## N at the Σ5 (310)[001] symmetric tilt grain boundary in bcc Mo, one solute atom per 0.78 nm²
r2SCAN meta-GGA results
remark: this method missed its lab check
min E_seg vs. interstitial solute in bulk Mo (E_seg < 0: segregation favored): -1.88 eV